DFT-HSE06 gives IrGa₂Al₆ (space group P6̄2m) a DOS within ~0.2 eV of EF of 0.227 states/eV per atom.
DFT-PBEsol predicts that NiCu2 (space group Cmmm) has a DOS within ~0.2 eV of EF of 0.666 states/eV per atom.
AM05 gives BaCaTaNbO₆ (space group F4̄3m) (ε = +3% along [001], all other strain components zero) a DOS within ~0.2 eV of EF of 0.267 states/eV per atom.
rev-vdW-DF2 gives ZrCu₃S₄ (space group P4̄3m) a DOS within ~0.2 eV of EF of 1.039 states/eV per atom.